Simulation summary

Within r2SCAN+rVV10 with independent particles and HSE06's gap, at long wavelengths, chalcopyrite copper gallium telluride is found to have an independent-particle birefringence Δn in the long-wavelength limit of 0.015 and a n(0) (IPA) of 3.19. Measurements on it find a refractive index of 2.83 (at 2480 nm).
tetragonal SiSe₂ (silicon diselenide) in I4̄2d was studied in HSE06+D3, where its calculated direct band gap equals 3.03 eV, its calculated SOC-corrected band gap equals 2.95 eV, its ρ_calc equals 4.25 g cm⁻³ and its ΔE vs. competing phases equals 5 meV atom⁻¹. As measured, SiSe2 (Ibam) has a density of 3.65 g/cm³. As measured, SiSe2 (phase not stated) has a band gap of 2.4 eV.
Within r²SCAN, the (010) surface of MgSbF5 in P21/c is found to have a surface formation energy of 0.31 J m⁻².
Within r2SCAN+rVV10, the (011) surface plane of orthorhombic Ga₂S₂Se₂Sr in Fddd is found to have a surface formation energy of 0.59 J m⁻².
cubic O₈Sr₆Zr in Fm3̄m was studied in HSE06, where its lattice thermal conductivity along the most conductive direction at room temperature from the Boltzmann transport equation with HSE06 equals 4.47 W m⁻¹ K⁻¹.
Rb2Cd17 in R-3m was studied in r2SCAN, with independent particles, where its Im(ñ) of the film at 248 nm equals 1.83 and its 248 nm refractive index (RI) of the film equals 0.39.
Within r²SCAN, orthorhombic C₃Cr₂Nb₂ in Cmcm is found to have a ΔHf of -0.19 eV per atom.
Within harmonic phonons (r2SCAN+U, with PBEsol+U's Born charges), BCu₂FeO₅ ludwigite is found to have a single-axis r.m.s. atomic displacement √⟨u²⟩ of Cu at T = 298 K (r2SCAN with Hubbard U) of 0.075 Å and a r2SCAN+U copper phonon band center of 208 cm-1.
The (203̄) surface plane of monoclinic BiSe₂ (bismuth diselenide) in C2/m was studied in r2SCAN+rVV10 (remark: may be polar), where its surface formation energy equals 0.51 J m⁻².
orthorhombic AlDy₂Ge in Amm2 was studied in r²SCAN, where its shear elastic modulus equals 55 GPa and its Young modulus equals 135 GPa.
Within r2SCAN+U, trigonal Ca₂O₃V in P3̄m1 is found to have a min. optical phonon freq. of 177 cm-1.
cubic AlFeO₆Sr₂ in Fm3̄m was studied in r2SCAN+U, where its maximum atomic magnetic moment μ_max equals 2.70 Bohr magnetons, its saturation magnetic polarisation Js equals 0.00 T, its absolute value of the spin polarization at EF equals 0.00 % and its energy by which FM order is favored over the best competing order equals -5 meV per magnetic atom.